Computed values

Copper–aluminum divacancy in Cu-Al compound Cu₃Al (space group Pmmn) (axes labelled so that a is shorter than b) was studied in DFT (r2SCAN) (remark: not checked against measurements; its lowest form is 2 × Cu vacancy plus Cu on Al's site; a lower path may exist), where its migration volume (along c) equals 2.9 Å³, its Vineyard attempt frequency (along c) equals 9.7 THz and its magnitude of the saddle's imaginary frequency (along c) equals 3.6 THz.
Within DFT (r2SCAN), a Si-site vacancy (V_Si) in titanium silicide (TiSi₂) (space group Fddd) (a shortest, b intermediate, c longest) (remark: not checked against measurements) is found to have a migration volume (along a) of 3.1 Å³, a Vineyard attempt frequency (along a) of 2.4 THz and a magnitude of the saddle's imaginary frequency (along a) of 1.5 THz.
Within DFT (r2SCAN), a Pd-site vacancy (V_Pd) in palladium silicide (Pd₂Si) (space group P6̄2m) (remark: not checked against measurements; the crystal distorts easily, so it may depend on the cell) is found to have a migration volume (along c) of 0.8 Å³ and a magnitude of the saddle's imaginary frequency (along c) of 2.0 THz.
Within DFT (r2SCAN), a Ru interstitial (Ruᵢ) in ruthenium silicide (Ru₂Si) (space group Pnma) (remark: not checked against measurements; its lowest form is Ru on Si's site plus Si interstitial) is found to have a migration volume (along b) of 2.0 Å³, a Vineyard attempt frequency (along b) of 4.6 THz and a magnitude of the saddle's imaginary frequency (along b) of 1.4 THz.
A Pt-site vacancy (V_Pt) in platinum silicide (Pt₂Si) (space group I4/mmm) was studied in DFT (r2SCAN) (remark: not checked against measurements), where its migration volume (along c) equals 4.6 Å³, its Vineyard attempt frequency (along c) equals 14 THz and its magnitude of the saddle's imaginary frequency (along c) equals 2.2 THz.
A La-site vacancy (V_La) in lanthanum silicide (LaSi₂) (space group I4₁/amd) was studied in DFT (r2SCAN) (remark: not checked against measurements; a lower path may exist), where its migration volume (in the basal plane) equals 16.3 Å³, its Vineyard attempt frequency (in the basal plane) equals 72 THz and its magnitude of the saddle's imaginary frequency (in the basal plane) equals 2.4 THz.
Within DFT (r2SCAN), Si on Lu's site paired with one Lu vacancy in LuSi (space group Cmcm) (remark: not checked against measurements; its lowest form is 2 × Lu vacancy plus Si interstitial; a lower path may exist) is found to have a migration volume (along a) of 4.0 Å³, a Vineyard attempt frequency (along a) of 28 THz and a magnitude of the saddle's imaginary frequency (along a) of 1.5 THz.
Within DFT (r2SCAN), interstitial Y in Al2Y (space group Fd-3m) (remark: not checked against measurements; its lowest form is Y on Al's site plus Al interstitial; a lower path may exist) is found to have a migration volume of -9.8 Å³, a Vineyard attempt frequency of 23 THz and a magnitude of the saddle's imaginary frequency of 1.3 THz.
Within DFT (r2SCAN), an Al-site vacancy (V_Al) in Pd-Al compound Pd₂Al₃ (space group P3̄m1) (remark: not checked against measurements) is found to have a migration volume (along c) of 5.0 Å³, a Vineyard attempt frequency (along c) of 20 THz and a magnitude of the saddle's imaginary frequency (along c) of 4.2 THz.
Within DFT (r2SCAN), osmium–aluminum divacancy in Os-Al compound OsAl (space group Pm3̄m) (remark: not checked against measurements; its lowest form is 2 × Os vacancy plus Os on Al's site; a lower path may exist; uses lower magnetic states in which it wasn't relaxed) is found to have a migration volume of -7.0 Å³ and a magnitude of the saddle's imaginary frequency of 2.6 THz.
Within DFT (r2SCAN), paired Al and V vacancies in Al-V compound Al₃V (space group I4/mmm) (D0_22 structure) (remark: not checked against measurements; a lower path may exist; uses lower magnetic states in which it wasn't relaxed) is found to have a migration volume (in the basal plane) of 3.4 Å³, a Vineyard attempt frequency (in the basal plane) of 84 THz and a magnitude of the saddle's imaginary frequency (in the basal plane) of 3.2 THz.
Within DFT (r2SCAN), interstitial Rh in Rh2Si (space group Pnma) (remark: not checked against measurements) is found to have a migration volume (along a) of -0.2 Å³, a Vineyard attempt frequency (along a) of 14 THz and a magnitude of the saddle's imaginary frequency (along a) of 1.1 THz.